| compound | space group | system | functional | remark | result |
|---|---|---|---|---|---|
| Sc3CoAg2 | Cmmm | - | SevenNet-l3i5 (machine-learned potential) | - | cell volume per atom 18.7 Å3/atom |
| LaPd₂O₄ | I4₁/a | neutral La vacancy defect, 28-atom simulation cell, with respect to the elemental phases | MACE-MPA-0 (machine-learned potential) | - | E_f 11.22 eV |
| Ti5AlPb2 | I4/mcm | - | HSE12s | - | average DOS within approximately ±0.4 eV of the Fermi level 0.765 states/eV per atom |
| ordered CdS₀.₈₇₅Se₀.₁₂₅ | Pmm2 | neutral S vacancy defect (site 1 of 5), 32-atom simulation cell, with respect to the elemental phases | vdW-DF-cx | doubtful: it includes the strain energy of another functional's geometry | E_f 3.02 eV |
| Zr₄Pd₂Bi₃Sb₃ | Fmm2 | - | HSE06 | doubtful: it includes the strain energy of another functional's geometry | formation enthalpy -0.57 eV/atom |
| Ca2Zn4GeSi3 | P-4m2 | neutral Zn vacancy (site 1 of 3), 30-atom cell, from the pure elements | MS-PBEl | doubtful: it includes the strain energy of another functional's geometry | E_f 1.03 eV |
| Sc₂BiSbTe₆ | Pm | - | r2SCAN+D3(BJ) | - | directional harmonic mean hole mass ⟨1/mh*⟩⁻¹ 0.546 m_0 |
| YMnNiGe2 | I-4m2 | - | PBEsol | - | average DOS within approximately ±0.2 eV of the Fermi level 0.847 states/eV per atom; DOS spin polarization near EF -2.66 %; G_VRH 52.91 GPa; E_VRH 136.4 GPa; elastic constant C11 170.0 GPa; elastic constant C12 54.97 GPa |